Calculated properties

Calculations on the reaction PH2C(CH3)3(g) → PHC(CH3)3* + H* (dissociative adsorption) at two bonded surface atoms (bare Si and bare Si) on otherwise H-terminated Si(110) (1.25 nm² surface cell) with HSE06-D3(BJ)//r2SCAN+rVV10 with a ωB97M-V cluster correction (remark: not checked against measurements) yield an adsorption energy before reaction (negative if bound) of -1.59 eV and a reaction energy (from the separated reactants to the product) of -2.17 eV.
Calculations on the etch step (*NH)(*O)2SiF + CH3F(g) → (*NH)(*O)SiF2 + *OCH3 (CH3F breaking the Si-O back bond; NH in place of one of the site's O neighbours) on (101) surface of α-cristobalite SiO<sub>2</sub> with a single-silanol density of 4.9 nm⁻² (1.63 nm² surface cell) with r2SCAN+rVV10 (remark: not checked against measurements) yield an adsorption energy before reaction (negative if bound) of -0.46 eV, a reaction energy (from the separated reactants to the product) of 0.98 eV and a reaction energy (from the separated reactants to the product, at the best site found) of 0.18 eV.
With rev-vdW-DF2//r2SCAN+rVV10, we obtain for the reaction GeH2(g) + Cl* → GeH2Cl* (insertion in a surface bond) at a surface Ge atom next to Ge on Cl-terminated Si(001)-(2×1) (2.36 nm² surface cell) (remark: not checked against measurements) an adsorption energy before reaction (negative if bound) of -0.51 eV and a reaction energy (from the separated reactants to the product) of -2.04 eV.
With HSE06-D3(BJ)//r2SCAN+rVV10 with a ωB97M-V cluster correction, we obtain for the reaction SiH2I2(g) → SiH2I* + I* (dissociative adsorption) at the two atoms of one dimer (bare Ge and bare Ge) on hydrogen-passivated (2×1) reconstruction of the germanium (001) surface, outside the reaction site (2.56 nm² surface cell) (remark: not checked against measurements) an adsorption energy before reaction (negative if bound) of -0.84 eV and a reaction energy (from the separated reactants to the product) of -2.34 eV.
With RPBE//r2SCAN+rVV10, we obtain for the etch step (*N)2(*NH)Si(CH3) + HF(g) → (*N)2SiF(CH3)···*NH2 (HF adding across the Si-N back bond (to *NH)) on β-Si<sub>3</sub>N<sub>4</sub>(0001) slab capped with 6.0 NH<sub>2</sub>/nm² and 6.0 NH/nm² (1.50 nm² surface cell) (remark: not checked against measurements) an adsorption energy before reaction (negative if bound) of -0.44 eV, a reaction energy (from the separated reactants to the product) of 1.07 eV and a reaction energy (from the separated reactants to the product, at the best site found) of 1.03 eV.